{"formula": "bare tungsten(110)", "case": "reaction [C4H9S]* + Ta(NtBu)(NMe2)3 → NMe2* + [C4H9S]Ta(NtBu)(NMe2)2 (Ta(NtBu)(NMe2)3 = (tert-butylimido)tris(dimethylamido)tantalum) at a full inhibitor layer of butanethiol (bound by BuSH → C4H9S* + ½ H2; 6.1 per nm²), less one molecule per cell,, 10 Pa gas pressure, 1.48 nm² cell", "xc": "transition-state theory on r2SCAN+rVV10", "remark": "not checked against measurements; from a constrained structure, not a true saddle; the reference layer relaxed to a lower form; with estimated vibrations", "log10 of the pre-exponential factor for the reaction from the adsorbed state in s⁻¹ at 250 °C": 9.1, "log10 of the rate constant from the adsorbed state in s⁻¹ at 250 °C": -45.7}
{"formula": "amorphous SiO₂ with 4.1 OH/nm²", "case": "reaction Mo(MeCp)(CO)2(NO) → Mo(MeCp)(CO)(NO)* + CO (Mo(MeCp)(CO)2(NO) = dicarbonyl(methylcyclopentadienyl)(nitrosyl)molybdenum) at a full inhibitor layer of acetic acid (bound by AcOH + OH* → C2H3O2* + H2O; 3.4 per nm²), 10 Pa gas pressure, 1.45 nm² cell", "xc": "transition-state theory on r2SCAN+rVV10", "remark": "not checked against measurements; an unconfirmed saddle; one patch of a glass that a learned potential made; the slab has a lower form; with estimated vibrations", "log10 of the pre-exponential factor for the reaction from the adsorbed state in s⁻¹ at 250 °C": 12.0, "log10 of the rate constant from the adsorbed state in s⁻¹ at 250 °C": -7.1}
{"formula": "amorphous HfO₂ with 6.7 OH/nm²", "case": "reaction O-H* + Hf(MeCp)2Me2 → O-Hf(MeCp)2Me* + CH4 (Hf(MeCp)2Me2 = dimethylbis(methylcyclopentadienyl)hafnium) at a full inhibitor layer of acetylacetone (enol) (bound by Hacac + OH* → C5H7O2* + H2O; 3.3 per nm²), 10 Pa gas pressure, 1.19 nm² cell", "xc": "transition-state theory on r2SCAN+rVV10", "remark": "not checked against measurements; from a constrained structure, not a true saddle; one patch of a glass that a learned potential made; with estimated vibrations", "log10 of the pre-exponential factor for the reaction from the adsorbed state in s⁻¹ at 250 °C": 11.3, "log10 of the rate constant from the adsorbed state in s⁻¹ at 250 °C": -23.2}
{"formula": "bare copper(111)", "case": "reaction CoCp(CO)2 → Co(CO)2* + C5H5* (CoCp(CO)2 = dicarbonyl(cyclopentadienyl)cobalt), 10 Pa gas pressure, 0.88 nm² cell", "xc": "transition-state theory on r2SCAN+rVV10", "remark": "this method missed its lab check on sticking probabilities; a lower path may exist; a structure isn't fully relaxed; its electronic state is in doubt; the path was followed in a higher electronic state; the saddle may be that of another motion; with estimated vibrations", "log10 of the pre-exponential factor for the reaction from the adsorbed state in s⁻¹ at 250 °C": 13.1, "log10 of the rate constant from the adsorbed state in s⁻¹ at 250 °C": 7.3}
{"formula": "bare Ru(0001)", "case": "reaction Hf(MeCp)2Me2 → C14H19Hf* + H* (by C-H scission; Hf(MeCp)2Me2 = dimethylbis(methylcyclopentadienyl)hafnium) at a full inhibitor layer of butanethiol (bound by BuSH → C4H9S* + ½ H2; 5.7 per nm²), 1.57 nm² cell, gas at 10 Pa", "xc": "transition-state theory on r2SCAN+rVV10", "remark": "not checked against measurements; from a constrained structure, not a true saddle; with estimated vibrations", "log10 of the pre-exponential factor for the reaction from the adsorbed state in s⁻¹ at 250 °C": 11.2, "log10 of the rate constant from the adsorbed state in s⁻¹ at 250 °C": -41.7}
{"formula": "hydrogen-passivated Si₀.₅Ge₀.₅(100)-(2×1) surface with a single H on every dimer atom", "case": "reaction Si-H* + SiCl4 → Si-Cl* + SiHCl3, 10 Pa gas pressure, 1.22 nm² cell", "xc": "transition-state theory on r2SCAN+rVV10", "remark": "this method missed its lab check on sticking probabilities; one random arrangement of the alloy; with estimated vibrations", "log10 of the pre-exponential factor for the reaction from the adsorbed state in s⁻¹ at 250 °C": 12.0, "log10 of the rate constant from the adsorbed state in s⁻¹ at 250 °C": -3.2}
{"formula": "bare TiN(100)", "case": "reaction MoCl5 → MoCl5* (between the inhibitors) at a full inhibitor layer of benzenethiol (bound by PhSH → C6H5S* + ½ H2; 2.8 per nm²), 1.78 nm² cell, gas at 10 Pa", "xc": "transition-state theory on r2SCAN+rVV10", "remark": "not checked against measurements; a lower path may exist; from a constrained structure, not a true saddle; the inhibitors move aside, over an unknown barrier; the top may be a constrained point on the way into the layer; with estimated vibrations", "log10 of the pre-exponential factor for the reaction from the adsorbed state in s⁻¹ at 400 °C": 14.6, "log10 of the rate constant from the adsorbed state in s⁻¹ at 400 °C": -3.6}
{"formula": "hydroxylated rutile SnO₂(110) carrying 4.7 terminal OH per nm² and 4.7 bridging OH per nm²", "case": "reaction O-[C3H9Si]* + MoCl5 → O-MoCl4* + [C3H9Si]Cl at a full inhibitor layer of (dimethylamino)trimethylsilane (bound by SiMe3(NMe2) + H* → SiC3H9* + C2H7N; 2.3 per nm²), less one molecule per cell,, 10 Pa gas pressure, 1.29 nm² cell", "xc": "transition-state theory on r2SCAN+rVV10", "remark": "not checked against measurements; a higher saddle may lie on the way; an unconfirmed saddle; sensitive to the slab's thickness; with estimated vibrations", "log10 of the pre-exponential factor for the reaction from the adsorbed state in s⁻¹ at 400 °C": 13.2, "log10 of the rate constant from the adsorbed state in s⁻¹ at 400 °C": -15.5}
{"formula": "wurtzite-type CoO(0001) surface with a bridging OH coverage of 5.7 nm⁻² (model of the native oxide of Co)", "case": "reaction Ru(tmm)(CO)3 → C7H5O3Ru* + H* (by C-H scission, and then H2O leaves to the gas; Ru(tmm)(CO)3 = tricarbonyl(trimethylenemethane)ruthenium) at a full inhibitor layer of 3-hexyne (bound by hexyne + H* → C6H11*; 2.8 per nm²), less one molecule per cell,, 10 Pa gas pressure, 1.40 nm² cell", "xc": "transition-state theory on r2SCAN+rVV10", "remark": "not checked against measurements; from a constrained structure, not a true saddle; the highest top is that of the by-product's leaving; the true top may be higher; with estimated vibrations", "log10 of the pre-exponential factor for the reaction from the adsorbed state in s⁻¹ at 250 °C": 12.9, "log10 of the rate constant from the adsorbed state in s⁻¹ at 250 °C": -5.2}
{"formula": "Si(100)-(2×1), with one H on each dimer atom, carrying the product of Mo(cht)(CO)3 → Mo(cht)(CO)2* + CO", "case": "reaction Mo(cht)(CO)2* + H2 → Mo(cht)(CO)(H2)* + CO, 10 Pa gas pressure, 1.18 nm² cell", "xc": "transition-state theory on r2SCAN+rVV10", "remark": "not checked against measurements; the saddle may be that of another motion; with estimated vibrations", "log10 of the pre-exponential factor for the reaction from the adsorbed state in s⁻¹ at 250 °C": 12.9, "log10 of the rate constant from the adsorbed state in s⁻¹ at 250 °C": -4.6}
{"formula": "bare cobalt(0001)", "case": "reaction CoCp(CO)2 → Co(CO)2* + C5H5* (CoCp(CO)2 = dicarbonyl(cyclopentadienyl)cobalt) at a full inhibitor layer of acetylacetone (enol) (bound by Hacac → C5H7O2* + ½ H2; 2.7 per nm²), less one molecule per cell,, 10 Pa gas pressure, 1.47 nm² cell", "xc": "transition-state theory on r2SCAN+rVV10", "remark": "not checked against measurements; from a constrained structure, not a true saddle; other bonds change too; with estimated vibrations", "log10 of the pre-exponential factor for the reaction from the adsorbed state in s⁻¹ at 250 °C": 13.1, "log10 of the rate constant from the adsorbed state in s⁻¹ at 250 °C": 4.7}
{"formula": "bare TaN(100), cubic phase, distorted", "case": "reaction [C6H6N]* + Hf(NMe2)4 → NMe2* + [C6H6N]Hf(NMe2)3* (Hf(NMe2)4 = tetrakis(dimethylamido)hafnium) at a full inhibitor layer of aniline (bound by aniline → C6H6N* + ½ H2; 3.9 per nm²), less one molecule per cell,, 10 Pa gas pressure, 1.54 nm² cell", "xc": "transition-state theory on r2SCAN+rVV10", "remark": "not checked against measurements; an upper limit; from a constrained structure, not a true saddle; its electronic state is in doubt; the ideal slab's distortion is peculiar to this cell; the true top may be higher; with estimated vibrations", "log10 of the pre-exponential factor for the reaction from the adsorbed state in s⁻¹ at 250 °C": 6.6, "log10 of the rate constant from the adsorbed state in s⁻¹ at 250 °C": -19.8}
{"formula": "hydroxylated monoclinic ZrO2(-111), with 4.5 bridging OH per nm², carrying the product of O-H* + Ru(EtCp)(NC4H4) → O-Ru(EtCp)* + pyrrole", "case": "reaction Ru(EtCp)* + H2 → RuH(EtCp)* + H* (with that H on an atom that held the fragment), 10 Pa gas pressure, 1.33 nm² cell", "xc": "transition-state theory on r2SCAN+rVV10", "remark": "not checked against measurements; a barrierless path may exist; the precursor's own reaction is doubtful", "log10 of the pre-exponential factor for the reaction from the adsorbed state in s⁻¹ at 250 °C": 11.7}
{"formula": "amorphous Al₂O₃ with 7.2 OH/nm²", "case": "reaction [C6H5O3P]H* + MoCl5 → [C6H5O3P]MoCl4* + HCl at a full inhibitor layer of phenylphosphonic acid (bound by PhPO3H2 + OH* → PC6H6O3* + H2O; 3.6 per nm²), less one molecule per cell,, 10 Pa gas pressure, 1.11 nm² cell", "xc": "transition-state theory on r2SCAN+rVV10", "remark": "not checked against measurements; an unconfirmed saddle; one patch of a glass that a learned potential made; the reference layer relaxed to a lower form; the slab has a lower form; with estimated vibrations", "log10 of the pre-exponential factor for the reaction from the adsorbed state in s⁻¹ at 400 °C": 13.2, "log10 of the rate constant from the adsorbed state in s⁻¹ at 400 °C": -2.4}
{"formula": "amorphous Si3N4 with 4.3 NH2 and 4.3 NH per nm²", "case": "reaction [C6H5O]* + Ru(EtCp)2 → EtCp* + [C6H5O]Ru(EtCp) (Ru(EtCp)2 = bis(ethylcyclopentadienyl)ruthenium) at a full inhibitor layer of phenol (bound by phenol → C6H5O* + H*; 1.7 per nm²), 1.16 nm² cell, gas at 10 Pa", "xc": "transition-state theory on r2SCAN+rVV10", "remark": "not checked against measurements; from a constrained structure, not a true saddle; its edge-sharing tetrahedra may be unusually reactive; one patch of a glass that a learned potential made; the slab has a lower form; with estimated vibrations", "log10 of the pre-exponential factor for the reaction from the adsorbed state in s⁻¹ at 250 °C": 12.9, "log10 of the rate constant from the adsorbed state in s⁻¹ at 250 °C": -40.9}